DFT results

monoclinic ZrO$_{2}$ (P21/c) with 3.12% of its metal sites occupied by Sn and 1.56% of its O sites empty, the vacancies being uncompensated, fully relaxed, single Zr$_{31}$SnO$_{63}$ SQS / HSE06 (remark: not checked against measurements) / computed band gap (counting any defect levels) 3.39 eV
scandium-doped ZrO$_{2}$ in the polar Pca2_1 phase, Sc on 6.25% of cation sites with compensating V_O on 1.56% of O sites, fully relaxed, single Zr$_{30}$Sc$_{2}$O$_{63}$ SQS / r2SCAN (remark: not checked against measurements) / computed band gap (counting any defect levels) 3.86 eV